HCHO(ads) → HCO(ads) + H(ads) on acetylacetonate-covered Ru(0001) (2.5 ligands/nm²), 1.59 nm² cell, acac: acetylacetonate / r2SCAN+rVV10//rev-vdW-DF2 (remark: the same calculation in rev-vdW-DF2 missed its lab check on clean surfaces' barriers; the clean surface's cell may differ in width) / ΔEa,app (covered − clean), with gas-phase reference states: 0.47 eV